First-principles data

Task: estimate the optPBE-vdW result for Co2PdCu2 (space group C2/m, #12).
Answer: average DOS within approximately ±0.2 eV of the Fermi level 0.786 states/eV per atom, spin polarization ratio near the Fermi energy -61.85 % and largest single-site spin moment (m_max) 1.603 μ_B